Computed values

Compound, Symmetry, Theory, Remark, Mixing enthalpy with respect to P21/c RhAsP and P21/c CoAsP [meV per atom]
triclinic Co3RhAs4P4, No. 1, WC, doubtful: it includes the strain energy of another functional's geometry, 16.32